Task: estimate the PBEsol result for MoNiGa [I4mm, No. 107] (remark: without LO-TO splitting).
Answer: highest phonon wavenumber at q = 0 (without LO–TO splitting) 243 cm-1